First-principles data

PdCs₂Cl₂F₄ (space group No. 139)
functional: r2SCAN
density: 4.22 g/cc
decomposition energy (negative if stable): 21 meV atom⁻¹
atomisation energy per atom: 3.32 eV atom⁻¹